According to PET-OMat-S (machine-learned potential), a neutral vacancy on the Pd sublattice (V_Pd) in FeCo2PdNi4 (P-4m2) (32-atom cell, from the pure elements) has an E_f of 1.84 eV.